Simulation summary

PET-OMat-S (machine-learned potential) run on La3GeS2 in P-3m1 finished: formation energy = -1.72 eV per atom
r2SCAN meta-GGA run on BaSr₂TaN₃ in #38 finished: formation energy = -1.08 eV per atom
r2SCAN meta-GGA run on ordered CuTe₀.₁₂₅Se₀.₃₇₅S₀.₅ in #1 finished: formation energy = -0.10 eV per atom
r2SCAN meta-GGA run on ordered Pt₅In₀.₅Ga₂.₅ in #10 finished: formation energy = -0.56 eV per atom
DFT (PBEsol) run on YFeGe in #139 finished: formation energy = -0.59 eV per atom
r2SCAN meta-GGA run on Ni₂CuSn₄ in #166 finished: formation energy = -0.12 eV per atom
mBEEF run on Rb3HCl2 in P-3m1 (remark: doubtful: it includes the strain energy of another functional's geometry) finished: formation energy = -1.60 eV per atom
r2SCAN meta-GGA run on Sc₄ZrAg₅ in #123 finished: formation energy = -0.21 eV per atom
PET-OMat-S (machine-learned potential) run on Rh₃Co₂Ru₂Ti in #25 finished: formation energy = -0.09 eV per atom
HSE06 hybrid DFT run on CaBi₂O₄ in #43 (remark: doubtful: it includes the strain energy of another functional's geometry) finished: formation energy = -1.59 eV per atom
LAK run on Rb₂PdCl₃I in #38 finished: formation energy = -1.63 eV per atom
PET-OMat-S (machine-learned potential) run on Ti₂NbCo₄Ag in #10 finished: formation energy = -0.17 eV per atom
BEEF-vdW run on ordered Cs₀.₂₅K₀.₇₅HfTe₂ in #160 finished: formation energy = -0.82 eV per atom
PET-MAD-S 1.6 (machine-learned potential) run on michenerite (PdBiTe) finished: formation energy = -0.37 eV per atom
optB88-vdW run on Cd3ZnSe4 in I-42m (remark: doubtful: it includes the strain energy of another functional's geometry) finished: formation energy = -0.60 eV per atom
HSE06 hybrid DFT run on CsHg₂InSe₄ in #23 finished: formation energy = -0.69 eV per atom